Ge3SiO8 in C2/m by GW (G₀W₀@PBE) => theoretical energy band gap 4.71 eV
MoCrO6 in Amm2, +0.75% biaxial strain in the (001) plane by LAK => reciprocal of the direction-averaged inverse hole effective mass 1.531 m_e
PdCo3Ge2Si2 in Pm by DFT (PBE) => heat of formation -0.37 eV atom⁻¹
In6PAs5 in P3m1, +1.2% biaxial strain in the (0001) plane by PET-OMAD-S (machine-learned potential) => wavenumber of the lowest-lying optical phonon at the Brillouin zone centre (negative if imaginary) 28.49 cm-1
InAl3As4 in R3m, -0.8% biaxial strain in the (0001) plane by DFT (PBE) => reciprocal of the direction-averaged inverse hole effective mass 0.190 m_e, strain energy 1.406 meV atom⁻¹, direction-averaged in-plane stress σip (positive for tension) -1.127 GPa
LiAgNb2O6 in R3 by GLLB-SC => theoretical minimum vertical band gap 4.820 eV
BiSb3Te6, sheet by DFT (PBEsol) => a-axis lattice constant 4.261 Å, b lattice parameter 7.394 Å, ⟨dNN⟩ 3.009 Å, geometric thickness (center to center of the outermost atoms) 7.409 Å, shortest bond length from Te to its first coordination sphere 2.946 Å, maximum distance from Te to its first-shell neighbors 3.199 Å
Cr3Si in Pm-3n by DFT (PBE) (remark: doubtful: it includes the strain energy of another functional's geometry) => heat of formation -0.32 eV atom⁻¹; vs lab value: formation enthalpy -30 kcal/mol (298 K)
PdNi3Si4 in Pm, -1.5% biaxial strain in the (001) plane by DFT (PBEsol) => a-axis lattice constant 5.170 Å, b lattice parameter 3.300 Å, lattice constant c 5.784 Å, mass per unit volume 6.644 g/cm³, ⟨dNN⟩ 2.291 Å, shortest bond length from Ni to its first coordination sphere 2.225 Å
Fe6Co in C2/m by EAM (force field) => Hill-averaged shear modulus GH 77.65 GPa, Hill Young's modulus EH 203.0 GPa, Poisson's ratio (Voigt–Reuss–Hill average) 0.307, polycrystalline longitudinal sound velocity 5.894 km/s, transverse sound velocity vt of the polycrystalline aggregate 3.109 km/s, ΘD (elastic) 456.7 K
Mn2Mo in P63/mmc by LAK (remark: doubtful: it includes the strain energy of another functional's geometry) => heat of formation 0.63 eV atom⁻¹
Cd4SeTe3 in P3m1 by SCAN => reciprocal of the direction-averaged inverse hole effective mass 0.207 m_e
GeBiSbTe4, sheet by WC (remark: doubtful) => ionization potential 4.67 eV
WMoN2 in Pmm2, -0.75% uniaxial strain along [010] by r2SCAN meta-GGA => maximum distance from W to its first-shell neighbors 2.188 Å, average lateral strain 0.235 %
MnFePtNi in P4mm, +3% biaxial strain in the (100) plane by DFT-LDA => lattice constant c 7.183 Å, mass per unit volume 12.22 g/cm³, ⟨dNN⟩ 2.509 Å, shortest bond length from Fe to its first coordination sphere 2.466 Å, maximum distance from Fe to its first-shell neighbors 2.686 Å, strain along the (100) plane normal -1.567 %
Zn3Ge2 in P4/mbm by DFT (PBE) => electronic density of states near the Fermi level (within about 0.2 eV) 0.365 states/eV per atom